| Formula | Symmetry | Method | Result |
|---|---|---|---|
| MnCoRuSn | Pmmm | r2SCAN meta-GGA | average DOS within approximately ±0.2 eV of the Fermi level 0.572 states/eV per atom; ⟨v_F⟩ 2.863 10⁵ m/s; spin polarization near the Fermi level -7.23 %; isotropic shear modulus μ (Hill approximation) 87.06 GPa; aggregate Young's modulus Y (VRH) 221.5 GPa; maximum local spin moment 3.760 μB |
| TaNb5N6 | R32 | r2SCAN meta-GGA | cell parameter a 5.110 Å; c lattice constant 17.27 Å; D_calc 9.306 g/cm³; average nearest-neighbor distance 2.221 Å |